Calculated properties

GGA-PBE gives a neutral missing rubidium atom (v(Rb)) in Rb₄TiSe₄ (P-43m) (36-atom simulation cell, with respect to the elemental phases) (remark: doubtful: it includes the strain energy of another functional's geometry) an E_form of 2.90 eV.